Simulation summary

Compound & Theory & Remark & Harmonic free energy of adsorption at 10 Pa and 200 °C [eV] & Harmonic free energy of adsorption at 10 Pa and 300 °C [eV] & Harmonic free energy of adsorption at 10 Pa and 400 °C [eV] \\
\hline
CHCCCH_ads on molybdenum (110) & RPBE//rev-vdW-DF2 & the same calculation in rev-vdW-DF2 missed its lab check on binding energies & -3.22 & -2.93 & -2.64 \\